Formula; Space group; System; Functional; Wulff-averaged surface energy from slabs optimized by a machine learning interatomic potential without DFT relaxation [J/m2]; Fractional contribution of the dominant facet family to the Wulff surface area, using MLFF-relaxed rather than DFT-relaxed slabs [%]; Flatness of the equilibrium crystal shape from slabs relaxed with a machine-learning potential rather than DFT; Elongation of the Wulff construction from slabs optimized with a machine learning interatomic potential but not with DFT; Sphericity of the equilibrium crystal shape from slabs relaxed with a machine-learning potential rather than DFT
cubic Ni2O7Y2; Fd-3m, cubic; -; a learned potential, on slabs that it relaxed and DFT didn't; 1.59; 38; 1; 1; 0.95
CaTi4Sn3O12; P21/m; -; a learned potential, on slabs that it relaxed and DFT didn't; 0.58; 32; 1.57; 1.4; 0.86
luzonite AlAs4Ga3; P-43m, cubic; -; a learned potential, on slabs that it relaxed and DFT didn't; 0.93; 94; 1; 1; 0.92
Ba5Mo3S11; Aem2; -; a learned potential, on slabs that it relaxed and DFT didn't; 0.36; 75; 5.78; 1.03; 0.57
SrCu2SiSe4; P3121; -; a learned potential, on slabs that it relaxed and DFT didn't; 0.52; 35; 1; 1.08; 0.94
rhombohedral La6O30W7; R-3, rhombohedral; -; a learned potential, on slabs that it relaxed and DFT didn't; 0.78; 66; 1; 1.7; 0.88
rhombohedral Cl8RbZr8; R-3m, rhombohedral; -; a learned potential, on slabs that it relaxed and DFT didn't; 0.45; 58; 3.93; 1; 0.70
monoclinic Bi6Cl5CuS19Zr6; P2_1/m, monoclinic; face: (2 3 0); a learned potential, on slabs that it relaxed and DFT didn't; 0.29; 31; 1.14; 2.64; 0.80